{"compound": "triclinic MgZn₂In₂Se₆", "space_group": "P1, no. 1", "system": "(100) biaxial strain, ε = +1%", "method": "DFT (PBEsol)", "volume [Å³ per atom]": 26.1}
{"compound": "rhombohedral Ba₂CuO₂F", "space_group": "R3̄m, no. 166", "method": "DFT (PBEsol)", "remark": "doubtful", "hole mass (harmonic mean over directions) [m_e]": 5.095}
{"compound": "rhombohedral LaAgZn₂", "space_group": "R3m, no. 160", "method": "MACE-MPA-0 (machine-learned potential)", "elastic constant C44 [GPa]": 25.19, "Poisson's ratio (Hill average)": 0.341, "longitudinal speed of sound in a polycrystal [km/s]": 3.497, "transverse speed of sound in a polycrystal [km/s]": 1.718, "elastic Debye temperature [K]": 204.1}
{"compound": "delafossite AgAlO2", "space_group": "R-3m", "system": "+2.4% biaxial strain in the (10-10) plane", "method": "TM", "computed smallest direct gap [eV]": 2.478}
{"compound": "orthorhombic Sc₂Al₃N₅", "space_group": "Imm2, no. 44", "method": "optB88-vdW", "mean electron mass [electron masses]": 0.83}
{"compound": "rhombohedral GaAl₄P₄Sb", "space_group": "R3m, no. 160", "method": "DFT-LDA", "volume [Å³ per atom]": 21.4}
{"compound": "rhombohedral Sc₂SeO", "space_group": "R3̄m, no. 166", "method": "DFT (r2SCAN)", "remark": "without LO-TO splitting", "top optical phonon [cm⁻¹]": 361}
{"compound": "TaNb2CN2", "space_group": "Amm2", "method": "rMS-RPBEl", "density of states within about 0.2 eV of the Fermi level [states/eV per atom]": 0.447}
{"compound": "rhombohedral CrMo₃Ru₂", "space_group": "R3̄m, no. 166", "method": "RPA@r2SCAN", "energy of mixing from Cr2Ru and Mo2Ru in the Fd-3m structure [meV/atom]": 25.60}
{"compound": "trigonal MgLuNi₂P₂", "space_group": "P3̄m1, no. 164", "system": "cell parameters taken from MgLaNi₂P₂", "method": "optB88-vdW", "density of states within about 0.2 eV of the Fermi level [states/eV per atom]": 0.625}
{"compound": "tetragonal TiTe", "space_group": "I4₁md, no. 109", "method": "rev-vdW-DF2", "remark": "without LO-TO splitting", "top optical phonon [cm⁻¹]": 252}
{"compound": "cubic double perovskite Sr₂AlNbO₆", "method": "DFT (PBEsol)", "remark": "doubtful: two programs disagree under PBEsol", "lowest optical phonon at the zone centre (negative if imaginary) [cm⁻¹]": -47.91}
{"compound": "Ti2B", "space_group": "R3m", "method": "MS-B86bl", "density of states within about 0.2 eV of the Fermi level [states/eV per atom]": 0.682}
{"compound": "tetragonal HgSnN₂", "space_group": "I4̄2d, no. 122", "method": "DFT (r2SCAN)", "volume [Å³ per atom]": 16.1}
{"compound": "monoclinic Ba₂Mg₂Te₃Se", "space_group": "Pm, no. 6", "method": "DFT (r2SCAN)", "mean electronic relative permittivity": 6.442, "long-wavelength refractive index (mean over directions)": 2.538}
{"compound": "tetragonal AgNi₇", "space_group": "P4/mmm, no. 123", "method": "DFT (r2SCAN)", "remark": "without LO-TO splitting", "top optical phonon [cm⁻¹]": 292}